Q: What does DFT (r2SCAN) give for an O atom (bonded to 2 In and 1 Zn at 1.94 to 2.08 Å) in amorphous InGaZnO4 of low density (5.24 g/cm³) (defect-free, quenched sample 7) (remark: such values missed their lab check; a learned potential made the glass)?
A: The ¹⁷O quadrupolar coupling constant C_Q is 5.27 MHz and the asymmetry parameter of the nuclear quadrupole interaction is 0.45.